With DFT (LDA), we obtain for neutral Sr_i in SrIn8 (I4/mmm) (supercell size: 27 atoms) (remark: doubtful: the cells may differ in a second way, such as a distortion that only some of them made, so their differences needn't come from the stated change) a density of states within about 0.4 eV of the Fermi energy of 0.442 states/eV per atom.
With r2SCAN50, we obtain for Ca4Bi4O8I3Br (Cm) a computed Eg of 6.48 eV.
With DFT-PBEsol, we obtain for C_O in ceria (CeO2) (Fm-3m) (C doping level: 2.5%) a unit cell dimension a of 5.408 Å, an average distance from the impurity site to the 4 nearest atoms of 2.423 Å and a relative change in mean atomic volume of 0.559 %.
With PET-OMat-S+D3(BJ) (machine-learned potential), we obtain for neutral Al_As (site 1 of 7) in InGa4Al2As7 (R3m) (42-atom supercell, referenced to the pure elements) a ΔEf of 2.26 eV.
With DFT-r2SCAN, we obtain for a (101) surface slab of TaCu5 (thickness ≈ 10 Å, indexed as {301} in the underlying tetragonal cell, Pt substituted for the outermost Cu) a computed Eg of 0.00 eV.
With DFT-PBEsol, we obtain for Ru2CoNiAl4 (Cmmm) a density of states within about 0.4 eV of the Fermi energy of 0.379 states/eV per atom and a ΔE_mix vs. P4/mmm RuCoAl2 and P4/mmm RuNiAl2 of -9.110 meV per atom.
With DFT-PBEsol, we obtain for La2PdNiSb2(11-20) surface (P-6m2) (slab thickness = 4.5 Å) an EA of 3.69 eV.
With DFT-r2SCAN, we obtain for Ti2IrNiCu2Al2 (P-4m2) a unit cell dimension a of 4.227 Å and a c-axis length of 6.011 Å.
Calculations on Fe substituting for Co (next to 12 Co) in RuRh2Co2 (P3m1) (25% Fe) with DFT-r2SCAN yield a density of states within about 0.4 eV of the Fermi energy of 1.103 states/eV per atom, a spin polarization near EF of -9.72 %, a total magnetization of the cell of 9.189 μ_B and a max. atomic spin moment ms of 3.025 μ_B.
Calculations on Mo substituting for Co in L12 TaCo3 (Pm-3m) (1 in 24) with DFT-r2SCAN yield a density of states within about 0.4 eV of the Fermi energy of 0.839 states/eV per atom.
With DFT-HSE06, we obtain for neutral Li_i in RbLi2YCl6 (R-3) (supercell size: 40 atoms) a computed largest energy gap near the Fermi level of 6.293 eV, a total magnetization of the cell of 1 μ_B and a max. atomic spin moment ms of 0.045 μ_B.
With DFT-PBEsol, we obtain for InGa4AsSb4(010) surface (Cm) (slab thickness = 8.6 Å) an ionization potential (IP) of 4.63 eV.
With DFT-PBEsol, we obtain for Co3Tl2O8 (C2/m) a density of states within about 0.4 eV of the Fermi energy of 0.655 states/eV per atom, a spin polarization near EF of -24.19 %, a Hill shear modulus of 57.34 GPa, a Young's modulus (Voigt–Reuss–Hill average) of 153.2 GPa, a maximum zone-centre phonon frequency ω_max of the modelled cell of 623.7 cm^-1 and a max. atomic spin moment ms of 0.316 μ_B.
Calculations on N_O in Cs2OsO2F4 (I4/mmm) (1 of 8 replaced) with DFT-r2SCAN (remark: doubtful: two programs disagree under PBEsol) yield a max. atomic spin moment ms of 0.849 μ_B.
Calculations on the (11-20) surface of RuNi (P3m1) (6.6 Å film) with DFT-r2SCAN yield a surface energy per unit area of 2.91 J/m².
With DFT-HSE06, we obtain for ordered CoGe0.2Si0.8 (P4/m) a density of states within about 0.2 eV of the Fermi energy of 0.324 states/eV per atom.
With DFT-PBEsol, we obtain for Cd4HgS4Se (P1) a computed largest energy gap near the Fermi level of 0.460 eV and a computed occupied-unoccupied gap of 0.460 eV.
With rMS-RPBEl, we obtain for Ti2GaSi3 (Amm2) (remark: doubtful: it includes the strain energy of another functional's geometry) a ΔEf of -0.51 eV atom⁻¹.
With DFT-HSE06, we obtain for RhCo3 (P6_3/mmc) a density of states within about 0.4 eV of the Fermi energy of 0.438 states/eV per atom, a spin polarization near EF of -51.91 % and a max. atomic spin moment ms of 2.168 μ_B.
With MS0, we obtain for Al_Se (site 2 of 2) in selenium dioxide (Pmc2_1) (1 of 8 replaced) a total magnetization of the cell of 0.999 μ_B and a max. atomic spin moment ms of 0.680 μ_B.
With DFT-r2SCAN, we obtain for MgRh3In2(110) surface (P4/mmm) (slab thickness = 6.7 Å) a surface energy per unit area of 1.53 J/m².
Calculations on Cl substituting for Se (site 1 of 4) in TaSe2 (P-6m2) (1 in 24) with HSE06+D3(BJ) (remark: doubtful: it includes the strain energy of another functional's geometry) yield a substitutional energy of -0.75 eV.
Calculations on a (100) surface slab of Ca2MgPt2 (thickness ≈ 9 Å, Sr substituted for the outermost Ca) with DFT-HSE06 yield a computed Eg of 0.00 eV.
Calculations on Sr6SeTe5 (C2/m) with DFT-PBEsol yield a ΔEf of -1.79 eV atom⁻¹.
With DFT-r2SCAN, we obtain for PtNi4CuAl4(010) surface (Amm2) (slab thickness = 7.6 Å) a surface energy per unit area of 1.95 J/m².
Calculations on the (001) facet of ferrous pseudobrookite (iron dititanate) (slab thickness = 5.0 Å) with HLE16 yield an ionization potential (IP) of 5.86 eV.
Calculations on Bi_Sn in ordered Sn0.125Ge0.25Si0.625 (P-42m) (1 of 4 replaced) with DFT-HSE06 yield a computed largest energy gap near the Fermi level of 0.387 eV and a computed occupied-unoccupied gap of 0.000 eV.
With PET-OMat-S (machine-learned potential), we obtain for Ta3In(110) surface (P4/mmm) (slab thickness = 7.2 Å) a surface energy per unit area of 1.84 J/m².
Calculations on PdSiGe2P2 (P1) with BEEF-vdW yield a ΔEf of -0.15 eV atom⁻¹.
Calculations on ZrTiPt2Si2 (P-4m2) with PBEsol+DMFT yield a max. long-lived d moment (PM state) of 0.000 μ_B and a largest instantaneous d-electron local moment of 1.565 μ_B.
With r2SCAN-L, we obtain for Zr6NbMoC8 (C2/m) a density of states within about 0.4 eV of the Fermi energy of 0.254 states/eV per atom.
Calculations on AgAuHg2S2 (P-1) with HSE03 yield a computed Eg of 1.43 eV.